Calculated properties

When Mn on Al's site in wurtzite AlN [P63mc] (charge +1, spin 3/2, about Cs symmetry, nucleus: Al with 4 N at 1.87 to 1.93 Å, 3.15 Å from the atom with the most spin, mean of 2 alike) is calculated with r2SCAN on HSE06 geometries (remark: the isotropic part lacks core polarization), the a_iso(²⁷Al) is 9.60 MHz and the ²⁷Al anisotropic hyperfine constant b (A∥ = a + 2b) is 0.95 MHz.
We ran DD-PBE0 on HSE06 geometries on aluminum-site iridium in α-alumina [R-3c, #167] (charge -1, spin 1/2, about C1 symmetry, nucleus: Al with 6 O at 1.82 to 2.03 Å, 2.75 Å from the atom with the most spin) (remark: the isotropic part lacks core polarization) and found that its a_iso(²⁷Al) is -6.10 MHz and its ²⁷Al anisotropic hyperfine constant b (A∥ = a + 2b) is 0.72 MHz.